Simulation summary

N at the Σ13 (510)[001] symmetric tilt grain boundary in bcc Mo (one solute atom per 0.76 nm²) was studied in GGA-PBEsol (remark: the same calculation in r2SCAN missed its lab check), where its segregation energy from an interstitial site in bulk Mo (negative if bound) (most stable site) equals -1.93 eV.

Within GGA-PBEsol, B segregant at the N-terminated Mo(110)/TiN(111) coincidence interface (1 solute per 0.98 nm², 14:13 surface unit cell match, twist angle 0.8°, TiN strain 0.2% and -2.7%) (remark: not checked against measurements; an idealized interface, with no sites tried inside the TiN) is found to have a segregation energy from an interstitial site in bulk Mo (negative if bound) (most stable site) of -1.54 eV.